formula; space group; method; total magnetic moment per atom [μB per atom]
tetragonal rubidium tetrafluoroaluminate; P4/mbm, No. 127; DFT (r2SCAN); 0.00